Computed values

compound  symmetry  system  functional  remark  result
AgAu₃Pt₅Pd₂  Cm  -  PBEsol  -  enthalpy of formation 0.03 eV/atom
TaPt3Se8  P-3m1  neutral Pt vacancy (site 1 of 2), 36-atom cell, from the pure elements  MS1  doubtful: it includes the strain energy of another functional's geometry  defect formation energy 3.66 eV
Lu₅Si₃O  Fmmm  neutral vacancy on the oxygen sublattice (V_O), supercell size: 36 atoms  r²SCAN+D4  -  density of states N(E) averaged over approximately EF ± 0.4 eV 0.594 states/eV per atom
CoFe₂Mn₆  Immm  -  PBEsol  -  net magnetic moment μ 1.33 μB/atom
Al₂Mn₃B₂(100) slab  Cmmm  film 5.7 angstroms in thickness  HSE06  doubtful: the cells may differ in a second way, such as a distortion that only some of them made, so their differences needn't come from the stated change  work function φ 4.11 eV
La3SeO3  R-3  -  PBEsol  -  enthalpy of formation -3.07 eV/atom
BiInO₂(10-10) slab  P6₃/mmc  film 14.5 angstroms in thickness  HSE06  -  work function φ 4.06 eV
Cd₇MnAs₁₆  C2  widely separated impurity pair  HSE06  -  theoretical largest Eg near the Fermi energy 0.930 eV; theoretical ε(lowest unoccupied) − ε(highest occupied) 0.930 eV; net magnetic moment of the simulation cell (spin only) 10 μ_B; largest local magnetic moment (spin contribution) 4.617 μ_B; pair interaction energy E_int (negative values indicate attraction) 0.001 eV
FeIn2O4  I41/amd  -  r2SCAN  -  cell parameter a 6.345 Å; c-axis length 8.974 Å
PtNiTl₄Br₈  I4/mmm  -  PBEsol  -  effective mass of electrons 0.79 m_0
β-Mn-type Al₂Mo₃C  -  cobalt substituting for molybdenum (Co_Mo), substitution level 1/12  r2SCAN  -  cell parameter a 6.817 Å; mean dopant-site bond length (CN = 2) 1.985 Å; relative change in volume per atom -1.592 %
MgCaSb  I4/mmm  hafnium substituting for calcium (Hf_Ca), substitution level 1/18  r2SCAN  -  cell parameter a 4.443 Å; c-axis length 16.03 Å; mean dopant-site bond length (CN = 9) 3.188 Å; relative change in volume per atom -1.301 %